Computed values

Crystal & System & Theory & Remark & Final-state (screening) part of the O 1s shift (relative to the substrate's own line) [eV] \\
\hline
hydroxylated wz-ZnO(0001) (5.6 μ-OH nm⁻²) & surface O atom (bonded to H and Zn; accepting an H bond from O; 0.6 Å above the adsorbate-free surface's top heavy atom) beside the adsorbed product of the step O-SnMe3* + H2O → O-SnMe2(OH)* + CH4 (earlier: SnMe4 binds at O-H and loses Me as CH4), 0.92 nm⁻² coverage & r2SCAN ΔSCF on r2SCAN+rVV10 geometries & its lab check passed, but had no case like this; the slab has an unscreened polarization field; the product may have lower forms & 1.15 \\